crystal  symmetry  system  functional  remark  result
additional molybdenum atom in the amorphous Zr2Al2O7 matrix  -  q = +5, midgap Fermi level, mean over the most stable site in each supercell  PBEsol on r²SCAN geometries  not checked against measurements; a learned potential made the glass  solution energy referenced to bulk Mo 1.59 eV; solution energy with a gas-phase Mo atom as reference -5.52 eV
WSi2 (tungsten disilicide)  No. 139  Pd incorporated on the Si sublattice (Pd_Si), Δμ_i ≤ 0 and vacancy E_f ≥ 0 as the only bounds on the rich limits, no limits from other compounds  PBEsol on r²SCAN geometries  not checked against measurements; may not be converged with the cell's size  Pd impurity formation energy in the W-rich limit, referenced to bulk Pd 1.17 eV; Pd impurity formation energy in the Si-rich limit, referenced to bulk Pd 1.84 eV
Nb2N  P-31m  In on N's site, the lowest of the inequivalent sites  DFT-r2SCAN  not checked against measurements  dissolution energy of In with bulk In and N2 as reference states 9.32 eV
additional sodium atom in the amorphous Sc2O3 matrix  -  q = +1, midgap Fermi level, mean over the most stable site in each supercell  DD-PBE0 on r²SCAN geometries  not checked against measurements; a learned potential made the glass  solution energy with a gas-phase Na atom as reference -2.04 eV
TiSi (titanium monosilicide)  No. 62  Be incorporated on the Si sublattice (Be_Si), Δμ_i ≤ 0 and vacancy E_f ≥ 0 as the only bounds on the rich limits, no limits from other compounds  DFT-r2SCAN  not checked against measurements  Be impurity formation energy in the Ti-rich limit, referenced to bulk Be -0.84 eV; Be impurity formation energy in the Si-rich limit, referenced to bulk Be 0.77 eV
ScAl  No. 221  Cd incorporated on the Sc sublattice (Cd_Sc), Δμ_i ≤ 0 and vacancy E_f ≥ 0 as the only bounds on the rich limits, no limits from other compounds  optB86b-vdW on r²SCAN geometries  not checked against measurements  Cd impurity formation energy in the Sc-rich limit, referenced to bulk Cd 1.21 eV; Cd impurity formation energy in the Al-rich limit, referenced to bulk Cd 0.26 eV
NiSi2 (nickel disilicide)  No. 225  V_Si–O complex, O neighboring 1 Si and 2 Ni, vacancy creation included, reference states: O2(g) for added O, elemental silicon for removed Si  r²SCAN+rVV10 on rescaled r²SCAN geometries  not checked against measurements  solution energy without ZPE correction -1.02 eV; heat of solution with the ZPE correction calculated in r2SCAN -1.00 eV
interstitial Pd impurity in hydrogenated silicon carbonitride dielectric (amorphous SiCN:H, [H] = 39 at.%)  -  q = +1, midgap Fermi level, mean over the most stable site in each supercell  PBEsol on r²SCAN geometries  not checked against measurements; the glass is a bond-switching model  solution energy referenced to bulk Pd 2.51 eV; solution energy with a gas-phase Pd atom as reference -1.94 eV
ZrN (zirconium nitride)  No. 225  Re incorporated on the Zr sublattice (Re_Zr), Δμ_i ≤ 0 and vacancy E_f ≥ 0 as the only bounds on the rich limits, no limits from other compounds  RPBE on r²SCAN geometries  not checked against measurements  Re impurity formation energy in the Zr-rich limit, referenced to bulk Re 4.35 eV; Re impurity formation energy in the N-rich limit, referenced to bulk Re 2.38 eV
WC (tungsten carbide)  No. 187  V_W–He complex, He neighbors: 6 C + 8 W, incl. vacancy formation energy, μ(He) from He(g), μ(W) from elemental W  DFT-r2SCAN  not checked against measurements  solution energy without ZPE correction 7.88 eV; ZPE-corrected solution energy 7.99 eV
glassy GeS2  -  one CO2 molecule, lowest-energy site in one cell, centered 2.73 Å from the nearest atom of the pristine glass, shortest contact O–S 2.97 Å  rev-vdW-DF2 on r²SCAN+rVV10 geometries  not checked against measurements; a learned potential made the glass  E(host + dissolved gas) − E(host) − E(free gas) -0.20 eV
added Mo atom in borophosphosilicate glass, 3 B + 2 P per 14 Si  -  net charge 0, mean of per-cell minimum-energy sites  PBEsol on r²SCAN geometries  not checked against measurements; the glass is a bond-switching model  solution energy referenced to bulk Mo 2.98 eV; solution energy with a gas-phase Mo atom as reference -4.14 eV